WMoSn (I4/mmm) (at 3 GPa) was studied in SevenNet-0 (machine-learned potential) (remark: doubtful: it relaxed to a cell whose proportions differ from the given one's by over 8%; without LO-TO splitting), where its highest-frequency Γ mode without LO–TO splitting equals 178 cm^-1.
AlLa2Y (P4/mmm) was studied in optB88-vdW, where its DOS near EF (about ±0.2 eV) equals 1.405 states/eV per atom and its average Fermi velocity equals 2.831 10⁵ m/s.
Within r2SCAN+rVV10, cubic Zr₃InC (Pm3̄m, no. 221) is found to have a cell volume per atom of 18.9 Å^3/atom.
orthorhombic ordered Mg₀.₂₅Zn₀.₇₅S₀.₂₅Te₀.₇₅ (Pmm2, no. 25) was studied in GW (G₀W₀@r2SCAN), where its calculated bandgap energy equals 2.43 eV.